Calculations on a (100)-oriented surface of CuBa2Ge2O7 (space group P-421m) (12.7 Å thin film) with r2SCAN yield a specific surface energy of 1.52 J m⁻².
Calculations on a (100)-oriented surface of Co2Rh (space group P4/nmm) (6.5 Å thin film) with r2SCAN yield an electronic DOS in a window of about ±0.2 eV centered on the Fermi energy of 1.154 states/eV per atom, a degree of spin polarisation around EF of -54.27 % and a maximum local spin moment of 2.092 Bohr magnetons.
With r2SCAN, we obtain for zirconium substituting for lanthanum (ZrLa) (site 1 of 2) in SnZnLa (space group P63/mmc) (1 out of 12) an electronic DOS in a window of about ±0.4 eV centered on the Fermi energy of 0.312 states/eV per atom.
With vdW-DF-cx, we obtain for Cr3KCs2Te6 (space group C2/m) (remark: doubtful: it includes the strain energy of another functional's geometry) a formation energy of -0.56 eV/atom.
Calculations on LaYInGa (space group F-43m) with MACE-MPA-0 (machine-learned potential) yield a formation energy of -0.53 eV/atom.
With SevenNet-0 (machine-learned potential), we obtain for MgYPd4Pb2 (space group C2/m) a volume of 19.6 Å3/atom.
With HSE06, we obtain for TaNbMo12 (space group R-3) (remark: doubtful: it includes the strain energy of another functional's geometry) a formation energy of -0.05 eV/atom.
Calculations on a (001)-oriented surface of Ag2Pd3Pt (space group P21/m) (8.4 Å thin film) with r2SCAN yield an average distance from each atom to its closest neighbor of 2.726 Å, a slab thickness d between the centres of the outermost atoms of 7.132 Å and a closest atom–atom distance of 2.688 Å.
Calculations on the (010) surface of SrAuSbSe3 (space group P21/m) (4.0 Å film) with r2SCAN yield a work function Φ of 4.90 eV.
With PBEsol, we obtain for ordered BeSn0.5Si0.5Sb2 (space group I-4) a formation energy of 0.08 eV/atom.
Calculations on neutral carbon at an interstitial site (C_i) in W3Ge (space group Pm-3n) (supercell size: 32 atoms, chemical potential limit: W-rich) with PET-OMat-S (machine-learned potential) yield a ΔEf of 3.36 eV.
With r2SCAN, we obtain for Al12Si (space group Im-3) a volume of 16.5 Å3/atom.
With r2SCAN+SOC, we obtain for a neutral platinum-on-barium antisite (PtBa) in Pt7CaBa2B2 (space group C2/m) (36-site supercell) an electronic DOS in a window of about ±0.4 eV centered on the Fermi energy of 0.319 states/eV per atom.
Calculations on WTe3O12 (space group R-3) with HSE06 yield a median of the energy distribution of optical transitions of 8.204 eV.
Calculations on a (110)-oriented surface of NbGaO4 (space group I41md) (7.0 Å thin film) with PBEsol yield a calculated bandgap energy of 3.00 eV.
With r2SCAN, we obtain for a (110)-oriented surface of AgZrHf (space group I4mm) (9.0 Å thin film) an average distance from each atom to its closest neighbor of 2.900 Å, a slab thickness d between the centres of the outermost atoms of 6.808 Å and a closest atom–atom distance of 2.861 Å.